Computed values

With transition-state theory on r2SCAN+rVV10, we obtain for the reaction O-Mo(NtBu)2(NMe2)* + H2O → O-Mo(NtBu)2(OH)* + HNMe2 (co-reactant's ligand exchange; following O-H* + Mo(NtBu)2(NMe2)2 → O-Mo(NtBu)2(NMe2)* + HNMe2; the grafted Mo is bonded to one O of the surface) on α-cristobalite SiO2(101) with 4.9 single silanols per nm² (1.63 nm² cell) (remark: this method missed its lab check on barriers; the products lie above the transition state) a base-10 logarithm of the rate constant (s⁻¹) at 400 °C, with the adsorbed state as the initial state of 9.0. Calculations on the etch step (*Si)Si(OH)3 + H2O(g) + NH3(g) → *SiH + NH3(g) + Si(OH)4(g) (H2O breaking the last Si-Si back bond, with NH3 as the proton's relay; once the site has reacted with 2 H2O) on Si(111) with a monolayer of H (one on each outermost Si atom) (1.15 nm² cell) with transition-state theory on HSE06-D3(BJ)//r2SCAN+rVV10 with a ωB97M-V cluster correction (remark: r2SCAN+rVV10 missed its lab check on barriers; a higher saddle may lie on the way) yield a log10 of the forward rate constant (s⁻¹) at 25 °C, starting from the adsorbed reactant of -4.4, a log10 of the forward rate constant (s⁻¹) at 250 °C, starting from the adsorbed reactant of 2.0 and a log10 of the forward rate constant (s⁻¹) at 600 °C, starting from the adsorbed reactant of 5.4. Calculations on the etch step (*Ge)3GeH + H2O(g) + H2O(g) → (*Ge)2GeH(OH) + *GeH + H2O(g) (H2O breaking the Ge-Ge back bond, with a second H2O as the proton's relay) on Ge(111) with a monolayer of H (one on each outermost Ge atom) (1.25 nm² cell) with transition-state theory on HSE06-D3(BJ)//r2SCAN+rVV10 with a ωB97M-V cluster correction (remark: r2SCAN+rVV10 missed its lab check on barriers) yield a log10 of the forward rate constant (s⁻¹) at 25 °C, starting from the adsorbed reactant of -36.2, a log10 of the forward rate constant (s⁻¹) at 250 °C, starting from the adsorbed reactant of -16.6 and a log10 of the forward rate constant (s⁻¹) at 600 °C, starting from the adsorbed reactant of -6.2. With transition-state theory on HSE06-D3(BJ)//r2SCAN+rVV10 with a CCSD(T) cluster correction, we obtain for the reaction SiH2Cl* + H* → SiH2* + HCl(g) (elimination from an adsorbed fragment; the group's Cl leaves with the other site's H, and its Si atom bonds to that site) at two neighbouring top atoms (C-SiH2Cl and C-H) on otherwise H-terminated 4H-SiC(000-1) (0.98 nm² cell) (remark: not checked against measurements) a lg(k/s⁻¹) for passage through the transition state at 1100 °C of 1.9, a lg(k/s⁻¹) for passage through the transition state at 1350 °C of 3.6 and a lg(k/s⁻¹) for passage through the transition state at 1600 °C of 4.9. Calculations on the reaction CH3(g) + H* → CH4(g) (abstraction by a radical) at a surface N adatom on H-covered GaN(0001)-2×2 with N adatoms (1.05 nm² cell) with transition-state theory on ωB97M-V//r2SCAN+rVV10 (remark: r2SCAN+rVV10 missed its lab check on barriers; a higher saddle may lie on the way; an electron probably moves on adsorption; the barrier may be largely the molecule's release from another site; the surface has already gained unpaired spins) yield a base-10 logarithm of the rate constant (s⁻¹) at 700 °C, with the adsorbed state as the initial state of 5.7, a base-10 logarithm of the rate constant (s⁻¹) at 900 °C, with the adsorbed state as the initial state of 7.1 and a base-10 logarithm of the rate constant (s⁻¹) at 1100 °C, with the adsorbed state as the initial state of 8.0. With transition-state theory on ωB97M-V//r2SCAN+rVV10 with a CCSD(T) cluster correction, we obtain for the reaction GaCl3(g) + H* → GaCl2* + HCl(g) (exchange with a surface group; the two bonds swap partners) at a surface Ge atom next to Ge on H-covered Si(001)-2×1 (2.36 nm² cell) (remark: not checked against measurements) a base-10 logarithm of the rate constant (s⁻¹) at 800 °C, with the adsorbed state as the initial state of 7.3 and a base-10 logarithm of the rate constant (s⁻¹) at 1000 °C, with the adsorbed state as the initial state of 8.3. Calculations on the reaction O-H* + GaMe3 → O-GaMe2* + CH4 (first ligand exchange) on hydroxyl-terminated α-Al2O3(0001), 15.3 bridging OH per nm² (1.37 nm² cell) with transition-state theory on ωB97M-V//r2SCAN+rVV10 (remark: r2SCAN+rVV10 missed its lab check on barriers) yield a base-10 logarithm of the rate constant (s⁻¹) at 100 °C, with the adsorbed state as the initial state of -2.9, a base-10 logarithm of the rate constant (s⁻¹) at 200 °C, with the adsorbed state as the initial state of 0.4, a base-10 logarithm of the rate constant (s⁻¹) at 300 °C, with the adsorbed state as the initial state of 2.6 and a base-10 logarithm of the rate constant (s⁻¹) at 400 °C, with the adsorbed state as the initial state of 4.2. Calculations on the etch step *W + *F → WF(g) (the W is an adatom, and takes F from the terrace) on W(110) with a terrace F coverage of 0.9 nm⁻² (1.13 nm² cell) with transition-state theory on r2SCAN+rVV10 (remark: not checked against measurements; a higher saddle may lie on the way; the products lie above the transition state; the saddle may be that of another motion) yield a lg(k/s⁻¹) for passage over the barrier at 25 °C of 6.1, a lg(k/s⁻¹) for passage over the barrier at 250 °C of 9.0 and a lg(k/s⁻¹) for passage over the barrier at 600 °C of 10.6. Calculations on the ligand transfer F* + Hacac → acac* + HF, which hands acac to a top Zn atom (originally bonded to 4 F and 1 O) on fluorinated ZnO(10-10) in the wurtzite structure, 11.9×10¹⁴ F/cm² (1.34 nm² cell) with transition-state theory on r2SCAN+rVV10 (remark: this method missed its lab check on barriers; a higher saddle may lie on the way; the products lie above the transition state; the surface is metastable, as it has a lower form) yield a base-10 logarithm of the forward rate constant in s⁻¹ at 150 °C, with the adsorbed state as the initial state of 6.9, a base-10 logarithm of the forward rate constant in s⁻¹ at 250 °C, with the adsorbed state as the initial state of 7.9 and a base-10 logarithm of the forward rate constant in s⁻¹ at 350 °C, with the adsorbed state as the initial state of 8.6.